Calculated properties

With DFT (r2SCAN), we obtain for TaNbMo8 (P4/m) (-0.5% biaxial strain in the (100) plane) a density of states within about 0.2 eV of the Fermi energy of 0.464 states/eV per atom, a total energy per atom referenced to zero strain of 1.032 meV/atom and a mean biaxial stress (tension positive) of -2.119 GPa. Calculations on PtIrGeSi (Pm, no. 6) with DFT (PBEsol) yield a heat of formation of -0.62 eV per atom. With LDA+SOC, we obtain for CsKCa2Sb2 (P4mm, no. 99) a second-order elastic constant C13 of 15.91 GPa, a second-order elastic constant C33 of 33.93 GPa, a second-order elastic constant C44 of 4.47 GPa, a polycrystalline Poisson's ratio ν (Hill average) of 0.323, a polycrystalline longitudinal elastic wave velocity v_l of 3.042 km/s and a transverse elastic wave velocity in the polycrystal of 1.557 km/s. Calculations on Na2HgSnSSe3 (Cm, no. 8) with DFT (PBEsol) yield a mass density of 4.934 g/cm^3, an average distance from each atom to its closest neighbor of 2.608 Å, a cell length a of 7.852 Å, a length of lattice vector b of 8.261 Å, a length of lattice vector c of 6.940 Å and a conventional unit-cell parameter β of 108.5 °. Calculations on YAgSe2 (C2/m, no. 12) with DFT (PBEsol) yield a heat of formation of -1.21 eV per atom. With hybrid DFT (HSE06), we obtain for FeCoRuGe (P3m1, no. 156) (P3m1 order with 33% unlike pairs) a theoretical bandgap of 0.00 eV. With DFT (r2SCAN), we obtain for PdNi2Si2 (I4/mmm, no. 139) a theoretical bandgap of 0.00 eV. With HISS, we obtain for Ba2PdNiSb2 (P-6m2, no. 187) (+2.4% biaxial strain in the (0001) plane) (remark: doubtful: the cells may be in different spin or electronic states, so their differences needn't come from the stated change) a density of states within about 0.2 eV of the Fermi energy of 0.338 states/eV per atom, a spin polarization ratio near the Fermi energy of -54.08 %, a largest single-site spin moment (m_max) of 0.985 μ_B, a total energy per atom referenced to zero strain of -4.053 meV/atom and a mean biaxial stress (tension positive) of 1.647 GPa. Calculations on SiGe5N8 (Pm) (+1.8% shear strain between [001] and [010]) with DFT (r2SCAN) (remark: doubtful: two programs disagree under PBEsol) yield a hole effective mass m_h* harmonically averaged over directions of 6.592 m0. Calculations on CaFe3O4 (Pm-3m, no. 221) (spins up-up-down) with DFT-LDA yield a magnetic moment of 0.50 μB per atom. With LDA+SOC, we obtain for Li2Al (Cmcm, no. 63) a density of states within about 0.2 eV of the Fermi energy of 0.380 states/eV per atom. With B1WC, we obtain for V2CoIrSi2 (P-4m2, no. 115) (-1% uniaxial strain along [110]) a theoretical bandgap of 1.05 eV.